DFT results

1. InGaF4 (C2/c): r²SCAN+rVV10 in-plane m$_{e}$* 0.60 m_e, n-type DOS effective mass 0.92 m_e, conduction band effective density of states N$_{c}$ at room temperature 2.2e+19 cm^-3, energy separation between the two lowest conduction bands 1.38 eV, hole effective mass m$_{p}$* 2.3 m_e, in-plane hole mass 2.6 m_e
2. GeAsP (P2$_{1}$, no. 4): r²SCAN+rVV10 in-plane m$_{e}$* 0.31 m_e, n-type DOS effective mass 0.72 m_e, conduction band effective density of states N$_{c}$ at room temperature 1.5e+19 cm^-3, energy separation between the two lowest conduction bands 1.07 eV, hole effective mass m$_{p}$* 0.45 m_e, in-plane hole mass 0.64 m_e